Computed values

r2SCAN meta-GGA predicts that scheelite-type scandium vanadate (space group I41/a, No. 88) (ε_biax = +1.5% in the (001) plane) has a static relative permittivity of 24.